According to DFT (LDA), a neutral vacancy on the S sublattice (VS) (site 2 of 2) in monoclinic Al2S2ClBr in Cm (periodic cell with 36 atoms) has a calculated widest gap near the Fermi level of 2.233 eV and a calculated gap between filled and empty levels of 2.233 eV.
According to DFT-HSE06, a C-on-As substitution (CAs) (site 3 of 4) in triclinic Ga4Al3As4Sb3 in P1 (1 of 8 replaced) has a calculated widest gap near the Fermi level of 0.738 eV and a calculated gap between filled and empty levels of 0.000 eV.